With r2SCAN, we obtain for the C impurity in a Σ5(001) twist boundary of FCC Rh (solute concentration per unit boundary area: 1.38 nm⁻²) (remark: this method missed its lab check) a segregation energy from its most stable site in bulk Rh (negative if bound) (most stable site) of -0.58 eV.